Simulation summary

Task: estimate the HSE06 on r²SCAN geometries result for an O atom (bonded to 1 In and 2 Ga; 3.78 Å from the defect) at an O vacancy (charge 0; the missing O was bonded to 1 In and 2 Zn; nearest metals Zn at 1.4 Å, In at 1.7 Å, Zn at 1.8 Å, In at 3.2 Å and Zn at 3.5 Å) in amorphous InGaZnO₄ generated with a cooling rate of 270 K/ps (remark: such values missed their lab check; a learned potential made the glass; the structure isn't a minimum in HSE06; the sign means little, as η is near 1).
Answer: ¹⁷O quadrupolar coupling constant C_Q 3.35 MHz

Q: What does r²SCAN give for an O atom (bonded to 3 In and 1 Ga; 3.29 Å from the defect) at an O vacancy holding one H (charge +1; as H on metal; the missing O was bonded to 2 In and 2 Zn; nearest metals Zn at 2.0 Å, In at 2.1 Å, In at 2.4 Å, Zn at 2.6 Å and Zn at 3.1 Å) in amorphous 3:1:1 indium-gallium-zinc oxide (remark: such values missed their lab check; a learned potential made the glass; the sign means little, as η is near 1)?
A: The ¹⁷O quadrupolar coupling constant C_Q is -1.28 MHz and the asymmetry parameter η of the electric field gradient tensor is 0.90.

Task: estimate the r²SCAN result for an O atom (bonded to 2 Ga and 1 Zn at 1.83 to 1.96 Å) in amorphous 4:2:3 indium-gallium-zinc oxide (quenched, defect-free, sample ID 2) (remark: such values missed their lab check; a learned potential made the glass).
Answer: ¹⁷O quadrupolar coupling constant C_Q 5.68 MHz and asymmetry parameter η of the electric field gradient tensor 0.81